H$_{6}$O$_{2}$ICl (R3m, No. 160), (0001) in-plane biaxial strain of -2%; optB88-vdW (remark: doubtful: it relaxed to a cell whose proportions differ from the given one's by over 8%); E$_{strain}$: 0.921 meV/atom; half-trace of the in-plane stress tensor (compression negative): -0.551 GPa
ZnSiAs$_{2}$ (zinc silicon diarsenide) (R3m, No. 160), (11$\bar{2}$0) in-plane biaxial strain of +1%; HSE06; E$_{strain}$: 1.768 meV/atom; half-trace of the in-plane stress tensor (compression negative): 1.262 GPa